Calculated properties

compound & space group & system & theory & remark & result \\
\hline
La₃Ga₂Ge₄ & - & (001) film, ~8 Å thick, indexed on the ordered crystal's axes, outermost Ga replaced by Sn & optB88-vdW & - & density of states within about 0.2 eV of the Fermi level 0.383 states/eV per atom \\
Mn3Co2 & C2/c & (001) surface, 11.7 Å film & optPBE-vdW & doubtful & density of states within about 0.2 eV of the Fermi level 1.336 states/eV per atom; spin polarisation near the Fermi level -3.21 %; largest spin moment on one atom 3.159 μB \\
Zr₃NiCu₂Al₃ & P-62m, No. 189 & (10-10) facet, 22.5 Å thick layer & DFT (PBEsol) & - & density of states within about 0.2 eV of the Fermi level 0.643 states/eV per atom \\
MgCu₅ & R32, No. 155 & (10-10) facet, 3.9 Å thick layer & BEEF-vdW & - & density of states within about 0.2 eV of the Fermi level 0.370 states/eV per atom \\
Ta₄Mn & I4/m, No. 87 & - & r2SCAN meta-GGA & - & density of states within about 0.2 eV of the Fermi level 0.783 states/eV per atom \\
CrAu8Ag2 & P-1 & (001) surface, 7.6 Å film & DFT (PBEsol) & not the ground state & density of states within about 0.2 eV of the Fermi level 0.373 states/eV per atom; spin polarisation near the Fermi level 11.48 %; largest spin moment on one atom 3.665 μB \\
Fe2PtPdNi2 & P4/mmm & - & r2SCAN meta-GGA & - & density of states within about 0.2 eV of the Fermi level 0.927 states/eV per atom; spin polarisation near the Fermi level -65.34 %; largest spin moment on one atom 3.177 μB \\
Ba₆PdAg₅ & Cmmm, No. 65 & (100) facet, 8.4 Å thick layer & r2SCAN meta-GGA & - & density of states within about 0.2 eV of the Fermi level 0.835 states/eV per atom \\
HfTa2Te6 & C2/m & sheet, 2 layers & DFT-LDA & - & density of states within about 0.2 eV of the Fermi level 0.630 states/eV per atom \\
ZrIrSi & - & (100) film, ~13 Å thick, outermost Si replaced by Pb & optB88-vdW & - & density of states within about 0.2 eV of the Fermi level 0.750 states/eV per atom \\
Fe₅Co₆Al & - & (001) film, ~12 Å thick ({110} of the parent cubic lattice), outermost Co replaced by Cu & r2SCAN meta-GGA & - & density of states within about 0.2 eV of the Fermi level 0.458 states/eV per atom; spin polarisation near the Fermi level -33.03 %; largest spin moment on one atom 3.044 μB \\
Sc₂CoAl₄Ge₂ & I4/mmm, No. 139 & (100) facet, 8.0 Å thick layer & MS-B86bl & - & density of states within about 0.2 eV of the Fermi level 0.573 states/eV per atom \\